the reaction HI* → H* + I* on Si-terminated NiSi₂(111) precovered with 6.9 I per nm² (lateral cell area: 1.15 nm²) was studied in rev-vdW-DF2 (remark: this method missed its lab check on clean surfaces' barriers), where its reverse reaction barrier with respect to separately adsorbed products equals 1.36 eV. The band of the Si-O stretch of O bonded to Hf and Si (mixed with the Hf-O stretch of O bonded to Hf and Si; one mode per cell) at the reacting site before the step Hf-O-H* + Zr(NMe2)4 → Hf-O-Zr(NMe2)3* + HNMe2 (earlier: HfCl4 binds at O-H and loses Cl as HCl, then H2O replaces the grafted group's Cl with OH, releasing HCl (three times)) on hydroxylated (101) face of α-cristobalite SiO₂ with 4.9 OH nm⁻² present as single silanols (A_cell = 1.6 nm²) was studied in DFT (PBEsol) (remark: not checked against measurements), where its out-of-plane IR intensity per cell equals 170 km/mol. Within harmonic transition-state theory on rev-vdW-DF2, the elementary step SiHCl₃* → SiCl₃* + H* over Co/Si-terminated CoSi(100) with 20.5 Co adatoms per nm² (lateral cell area: 1.17 nm²) (remark: this method missed its lab check on clean surfaces' barriers; the path may rise further; only an estimate, as no saddle converged; may be too fast, as any rise to the separated fragments isn't counted; further bonds break past the saddle) is found to have a log10 of the probability of reaction per surface impingement from the gas at 300 °C of -1.7. The band of the antisymmetric Si-Cl stretch of Cl bonded to Si (2 modes per cell) at the reacting site after the step SiHCl3(g) → SiCl3* + H* (at the two atoms of one dimer (bare Ge and bare Ge)) on clean Si(001)-(2×1) surface (A_cell = 2.4 nm²) was studied in r2SCAN+rVV10 (remark: the product may have lower forms), where its ω_harm (lowest mode of the band) equals 558 cm^-1, its maximum harmonic wavenumber among the band's modes equals 579 cm^-1, its harmonic infrared absorption frequency for surface-normal polarisation equals 558 cm^-1 and its harmonic vibrational frequency (E ∥ surface) equals 567 cm^-1. Within TASK, missing O atom with 2 H atoms added, near the boundary of amorphous HfO₂ on amorphous SiO₂ (within non-crystalline HfO₂, 2.0 Å from interface no. 1) (remark: one site in one model; one charge is only metastable; the passivant doesn't stay bonded at the defect; the defect moves or rebonds away from this site; an unsure charge correction; the same calculation in HSE06 missed its lab check) is found to have a (+3/+2) charge transition level above the VBM of amorphous HfO₂ of -0.53 eV. a free-standing (-111) slab of monoclinic (P21/c) ZrO₂ with 6 cation layers (2 × 1 lateral supercell, no passivation, La_Zr ×2 and V_O ×1 per 89 Å² cell, dopants in the mid-slab layers) was studied in PBEsol on r2SCAN+rVV10 geometries (remark: not checked against measurements), where its ΔE_sol(La) (hex. La₂O₃ in, monoclinic ZrO₂ out) equals 0.895 eV per La and its size of the change in the vacuum-level discontinuity caused by doping equals 0.29 eV. Within DFT (LDA), rs-GaN with 6.25 cation% Mg and 2.08 cation% Mo (zero pressure, one Ga₄₄Mg₃MoN₄₈ SQS) (remark: the same calculation in HSE06 missed its lab check) is found to have a calculated band gap (counting any defect levels) of 0.80 eV. Within DFT (r2SCAN), an O atom (bonded to 1 In and 2 Ga; 3.61 Å from the defect) at an O vacancy holding one H (charge -1; as H on metal; the missing O was bonded to 2 In and 2 Ga; nearest metals Ga at 1.8 Å, In at 2.4 Å, Ga at 2.5 Å, In at 3.1 Å and In at 3.3 Å) in In-Ga-Zn oxide (amorphous, 2:3:1 metal atomic ratio) (remark: such values missed their lab check; a learned potential made the glass; it may ionize in a larger cell; metals trap two of the electrons, and in HSE06 such forms are almost never as stable as charge +1) is found to have a ¹⁷O QCC (C_Q) of 5.47 MHz and a quadrupolar asymmetry of 0.61. Ni(PF₃)₄(ads) → Ni(PF₃)₃(ads) + PF₃(ads) on Ni₂Al₃(10-11) with Al termination was studied in r2SCAN+rVV10//rev-vdW-DF2 (remark: the same calculation in rev-vdW-DF2 missed its lab check; only an estimate, as no saddle converged), where its activation barrier relative to the adsorbed reactant equals 0.97 eV and its apparent activation barrier, referenced to the gas-phase reactant equals 0.40 eV. Within DFT (r2SCAN), Rh (fcc) sigma-3 (111)[1-10] symmetric tilt grain boundary containing Ag (one segregated atom for every 0.75 nm² of boundary) (remark: not checked against measurements; the host has moments that may be an artifact) is found to have a FS segregation energy with the solute in its most stable site on either fracture surface, substitutional site in bulk Rh as zero (negative = bound) of -1.07 eV. the homogeneous gas reaction Nb(CH₃)₃Cl₂ + Cl → Nb(CH₂)(CH₃)₂Cl₂ + HCl (abstraction by Cl) was studied in CCSD(T)//ωB97X-D3(BJ) (remark: the same calculation in ωB97M-V missed its lab check on activation energies; its basis overbinds saddles with such heavy atoms, so the barrier is probably too low), where its activation enthalpy ΔH‡ at 298 K for the doublet pathway from isolated reactants equals -14.5 kJ mol⁻¹. Within DFT (r2SCAN), polar orthorhombic (Pca21) ZrO2 with Er on 6.25% of the cation sites and compensating vacancies on 1.56% of the O sites ((001) film at +2% biaxial strain, one quasi-random Zr30Er2O63 cell, uniform polarization reversal with oxygen crossing the cation planes, through Pbcm) (remark: the same calculation in r2SCAN+rVV10 missed its lab check; real films switch at far lower fields) is found to have a forward-switching intrinsic Ec, from the steepest gradient of the energy–polarization path of 15.8 MV/cm and an intrinsic Ec from the steepest slope of the path (backward) of 15.1 MV/cm.